| Crystal | Symmetry | Functional | Result |
|---|---|---|---|
| Ca-Au-In-Al compound Ca2Au2In3Al | Cm, monoclinic | r2SCAN | ε″ (interband, 3 eV) 14; ε″ (interband, 5 eV) 4.2 |
| La21Mn8Si7C12 | Fm-3m | r2SCAN | d ln M/d ln V 1.19; bulk modulus 66.4 GPa |
| C14H28CoNa2O20 | P-1, triclinic | r2SCAN+U+rVV10 | electron effective mass at 14° from the b axis 20 m₀; effective electron mass at 26° to the a direction 43 m₀ |
| Ti-Co-Ni compound Ti3Co2Ni | P4/mmm, tetragonal | r2SCAN | average interband contribution to Im(ε) in the 800–2500 nm range 27 |
| zirconium manganese silicide Zr3Mn2Si3 | Cmcm, orthorhombic | r2SCAN | closest Mn–Si contact distance 2.37 Å; closest Zr–Si contact distance 2.76 Å |
| PdCu7 | Fm-3m | r2SCAN | electron occupation of the 4d subshell per palladium atom 9.5; centre of gravity of the occupied Pd 4d states with respect to the Fermi energy -3.31 eV; electron occupation of the 3d subshell per copper atom 9.8; centre of gravity of the occupied Cu 3d states with respect to the Fermi energy -2.77 eV |
| strontium gallium aluminum silicide Sr3GaAlSi2 | Imm2, orthorhombic | r2SCAN | second-order elastic constant C44 30.0 GPa; second-order elastic constant C55 31.7 GPa; second-order elastic constant C66 38.4 GPa |
| calcium rhodium silver antimonide Ca2Rh4AgSb3 | P-4m2, tetragonal | r2SCAN | real part of the dielectric constant at a wavelength of 633 nm -4.3; imaginary part of the dielectric function at 633 nm 14 |